Simulation summary

the reaction Co(iPr-dad)2(g) + 2 SiH2I2(g) → CoSi2(s) + 2 CH3CH(CH3)NCCHNC(CH3)CH3(g) + 4 H2(g) + 4 I(g), iPr-dad: 1,4-diisopropyl-1,4-diazabutadiene | RPBE//rev-vdW-DF2 (remark: this method missed its lab check, putting depositions too far uphill) | electronic reaction energy 7.77 eV | reaction free energy with each gas at 1 bar (200 °C) 2.96 eV | reaction free energy with each gas at 1 bar (300 °C) 2.07 eV | reaction free energy with each gas at 1 bar (400 °C) 1.18 eV
bare W(110), reaction Hf(OtBu)4 → C16H35HfO4* + H* (by C-H scission; Hf(OtBu)4 = tetrakis(tert-butoxo)hafnium) at a full inhibitor layer of butanal (bound by butanal → C4H7O* + ½ H2; 4.0 per nm²), less one molecule per cell,, 1.48 nm² cell, gas at 10 Pa | transition-state theory on optB88-vdW//r2SCAN+rVV10 (remark: not checked against measurements; with estimated vibrations) | Arrhenius activation energy of the reaction from the adsorbed state (250 °C) 0.85 eV | log10 of the rate constant of the reaction from the adsorbed state in s⁻¹ (250 °C) 1.5 | log10 of the reverse rate constant in s⁻¹ (250 °C) 6.4 | log10 of the reaction probability per collision (250 °C) -6.5